[LAK on r2SCAN geometries] amorphous InGaZnO4 of low density (5.24 g/cm³), O atom (bonded to 1 In, 1 Ga and 1 Zn at 1.85 to 2.14 Å), defect-free, quenched sample 1 (remark: such values missed their lab check; a learned potential made the glass): C_Q(¹⁷O) = 3.47 MHz
[LAK on r2SCAN geometries] amorphous 10:1:1 indium-gallium-zinc oxide, O atom (bonded to 3 In and 1 Zn at 2.10 to 2.25 Å), defect-free, quenched sample 3 (remark: such values missed their lab check; a learned potential made the glass): C_Q(¹⁷O) = 2.54 MHz